crystal & space group & system & theory & result \\
\hline
BaIr2GaP & I4mm & 193Ir Mössbauer spectrum & r²SCAN & Ir quadrupole splitting 2.31 mm/s; electric field gradient Vzz at Ir 14.4 ×10²¹ V/m²; EFG asymmetry parameter η at the Ir site 0.51 \\
AuNa₃Te₂ & R3̄c & 197Au Mössbauer resonance & r2SCAN+rVV10 & Au quadrupole splitting -5.37 mm/s; electric field gradient Vzz at Au -50.6 ×10²¹ V/m²; EFG asymmetry parameter η at the Au site 0.00 \\
ZnIrRuY₂ & Imm2 & 193Ir Mössbauer resonance & r²SCAN & Ir quadrupole splitting -4.47 mm/s; electric field gradient Vzz at Ir -27.6 ×10²¹ V/m²; EFG asymmetry parameter η at the Ir site 0.54 \\
Ga₆Au₂Ba & P4/mmm & 197Au Mössbauer resonance & r²SCAN & Au quadrupole splitting -0.98 mm/s; electric field gradient Vzz at Au -9.27 ×10²¹ V/m²; EFG asymmetry parameter η at the Au site 0.00 \\
Ir₃La₂Si & R3̄m & 193Ir Mössbauer resonance & r²SCAN & Ir quadrupole splitting 3.49 mm/s; electric field gradient Vzz at Ir 21.0 ×10²¹ V/m²; EFG asymmetry parameter η at the Ir site 0.69 \\
IrNi₃Co₃ & P6₃/m & 193Ir Mössbauer resonance & r²SCAN & Ir quadrupole splitting -0.56 mm/s; electric field gradient Vzz at Ir -3.61 ×10²¹ V/m²; EFG asymmetry parameter η at the Ir site 0.00 \\
IrTi₆Te₂ & P6̄2m & 193Ir Mössbauer resonance & r²SCAN & Ir quadrupole splitting 5.60 mm/s; electric field gradient Vzz at Ir 36.3 ×10²¹ V/m²; EFG asymmetry parameter η at the Ir site 0.00 \\
ZnIrGe₂ & Cmcm & 193Ir Mössbauer resonance & r²SCAN & Ir quadrupole splitting 1.58 mm/s; electric field gradient Vzz at Ir 9.29 ×10²¹ V/m²; EFG asymmetry parameter η at the Ir site 0.80 \\
IrSr₃Ge₃ & Cmcm & 193Ir Mössbauer resonance & r²SCAN & Ir quadrupole splitting 2.95 mm/s; electric field gradient Vzz at Ir 17.7 ×10²¹ V/m²; EFG asymmetry parameter η at the Ir site 0.71 \\
AlAuTe₂ & P1̄ & 197Au Mössbauer resonance & r2SCAN+rVV10 & Au quadrupole splitting -0.22 mm/s; electric field gradient Vzz at Au -2.06 ×10²¹ V/m²; EFG asymmetry parameter η at the Au site 0.39 \\
AuCa₈P₅ & I4̄ & 197Au Mössbauer resonance & r²SCAN & Au quadrupole splitting -0.32 mm/s; electric field gradient Vzz at Au -3.02 ×10²¹ V/m²; EFG asymmetry parameter η at the Au site 0.00 \\
IrLa₄Sb & P2₁/m & 193Ir Mössbauer resonance & r²SCAN & Ir quadrupole splitting 3.31 mm/s; electric field gradient Vzz at Ir 19.3 ×10²¹ V/m²; EFG asymmetry parameter η at the Ir site 0.85 \\